Simulation summary

* 6-layer WS2 slab with layer registry AbA BcB CaC AbA CaC BcB, anions in capitals, registry given bottom first, anions in caps: r²SCAN+rVV10 (remark: not checked against measurements) average electrostatic potential at the atoms of layer 2 relative to those of layer 1 (layers numbered from the bottom) -46.5 mV, Δne transferred upwards from layer 1 to layer 2 1.64 ×10¹² cm⁻², average electrostatic potential at the atoms of layer 3 relative to those of layer 2 (layers numbered from the bottom) -54.8 mV, Δne transferred upwards from layer 2 to layer 3 1.69 ×10¹² cm⁻², average electrostatic potential at the atoms of layer 4 relative to those of layer 3 (layers numbered from the bottom) -54.9 mV, Δne transferred upwards from layer 3 to layer 4 1.72 ×10¹² cm⁻²
* 4-layer GaS with AbbA BccB CbbC BccB stacking, registry given bottom first, anions in caps: rev-vdW-DF2 (remark: not checked against measurements) average electrostatic potential at the atoms of layer 2 relative to those of layer 1 (layers numbered from the bottom) -9.7 mV, average electrostatic potential at the atoms of layer 3 relative to those of layer 2 (layers numbered from the bottom) -0.3 mV, average electrostatic potential at the atoms of layer 4 relative to those of layer 3 (layers numbered from the bottom) -7.7 mV
* stack of 6 MoS2 monolayers in AbA/BcB/AbA/BcB/CaC/BcB order from the bottom, registry given bottom first, anions in caps: r²SCAN+rVV10 (remark: not checked against measurements) average electrostatic potential at the atoms of layer 2 relative to those of layer 1 (layers numbered from the bottom) -45.5 mV, Δne transferred upwards from layer 1 to layer 2 1.69 ×10¹² cm⁻², average electrostatic potential at the atoms of layer 3 relative to those of layer 2 (layers numbered from the bottom) 54.4 mV, Δne transferred upwards from layer 2 to layer 3 -1.80 ×10¹² cm⁻², average electrostatic potential at the atoms of layer 4 relative to those of layer 3 (layers numbered from the bottom) -55.6 mV, Δne transferred upwards from layer 3 to layer 4 1.79 ×10¹² cm⁻²
* a 6-layer stack of BN in Ab Bc Ab Bc Ca Bc stacking, sites lettered from the bottom, anions in capitals: HSE06 on r²SCAN+rVV10 geometries (remark: not checked against measurements) average electrostatic potential at the atoms of layer 2 relative to those of layer 1 (layers numbered from the bottom) 130.8 mV, average electrostatic potential at the atoms of layer 3 relative to those of layer 2 (layers numbered from the bottom) -109.8 mV, average electrostatic potential at the atoms of layer 4 relative to those of layer 3 (layers numbered from the bottom) 115.9 mV, average electrostatic potential at the atoms of layer 5 relative to those of layer 4 (layers numbered from the bottom) 112.9 mV, average electrostatic potential at the atoms of layer 6 relative to those of layer 5 (layers numbered from the bottom) -130.3 mV